Calculated properties

We ran r²SCAN on orthorhombic Ba4Cu2O4IClBr2 in Amm2 and found that its average nearest-neighbor distance around I (CN = 5) is 3.539 Å.